{"compound": "Mg2Ga2S5", "space_group": "P-3m1", "system": "temperature: 300", "method": "HSE06+D3", "κ_L,c (300 K, BTE, HSE06) [W m⁻¹ K⁻¹]": 2.20}
{"compound": "ordered Zr0.75Ti0.25O2", "space_group": "I-42m", "system": "(110) slab", "method": "DFT (r2SCAN)", "surface energy per unit area [J m⁻²]": 1.58}
{"compound": "CsV3O6(SeO3)2", "space_group": "P63", "method": "r2SCAN+U", "static ε_r": 11.5}
{"compound": "In3 S2 Se2", "space_group": "C2/m", "method": "G₀W₀@r2SCAN", "band narrowing at E_F from r2SCAN to G0W0 [%]": -4, "occupied bandwidth from G₀W₀ on top of r²SCAN [eV]": 7.69, "Fermi-level renormalisation factor Z from single-shot GW on r²SCAN": 0.701}
{"compound": "As1 Se2", "space_group": "C2", "method": "DFT (r2SCAN)", "bulk modulus B_0 [GPa]": 13}
{"compound": "Ge1 La1 P1 Rh2", "space_group": "P4/nmm", "method": "DFT (r2SCAN)", "mean atomic volume [Å3/atom]": 17.6}
{"compound": "AgTaWO6", "space_group": "Ima2", "method": "at 0 K, r2SCAN+rVV10", "largest component of the clamped Pockels tensor [pm/V]": 30.59, "max. n³r^S [pm/V]": 309.9, "constant-strain n³r normalised by the permittivity along the field for the most favourable direction [pm/V]": 5.00}
{"compound": "Ba2Bi2O5", "space_group": "P21/c", "method": "DD-RSH-CAM with spin-orbit coupling", "calculated E_g [eV]": 3.43}
{"compound": "Co3 Fe2 Ga1", "space_group": "P-3m1", "method": "Meep, on r2SCAN", "WGP extinction ratio at 365 nm [dB]": 31.2, "pass-axis transmittance of the wire grid at 365 nm [%]": 68}
{"compound": "ordered Sr0.5Ca0.5O", "space_group": "P4/mmm", "method": "Boltzmann equation in r2SCAN", "ratio of largest to smallest principal lattice thermal conductivity at room temperature from the phonon Boltzmann equation at the r²SCAN level": 1.12, "lowest principal lattice thermal conductivity at room temperature from the phonon Boltzmann equation with r2SCAN force constants [W m⁻¹ K⁻¹]": 6.28, "average frequency-normalised phonon broadening at room temperature at the r2SCAN level [%]": 6.4, "isotropic average of the lattice thermal conductivity tensor at room temperature (Boltzmann transport, r2SCAN meta-GGA) [W m⁻¹ K⁻¹]": 6.80}
{"compound": "Sr5Al6O14", "space_group": "Cmc21", "method": "DFT (r2SCAN)", "heat of formation [eV/atom]": -3.27}
{"compound": "Ca1 Co1 Ge2 O6", "space_group": "C2/c", "method": "r2SCAN+U", "net magnetization [μB per atom]": 0.00}
{"compound": "orthorhombic BiTaO4", "experimental value": "BiTaO4 (phase not stated): static permittivity 43.5 (ceramic, microwave frequency)", "method": "r2SCANh", "static ε_r": 53.7}
{"compound": "CuMgGaSe3", "space_group": "Cm", "method": "r2SCAN+rVV10", "bulk modulus B_0 [GPa]": 63}
{"compound": "InAlP2", "space_group": "P-4m2", "method": "r2SCAN with spin-orbit coupling", "r²SCAN linear spin-splitting constant α_CBM [eV Å]": 0.11, "r2SCAN Rashba fraction of the CBM spin texture [%]": 0.00, "valley splitting Δ_v of the valence band edge at the r²SCAN level [meV]": 0.000}
{"compound": "Bi3 Lu1 O6", "space_group": "R-3", "system": "carriers: holes", "method": "HSE06 with spin-orbit coupling where it matters, averaged at 300 K, over all directions", "average hole effective mass (HSE06) [m_e]": 3.33}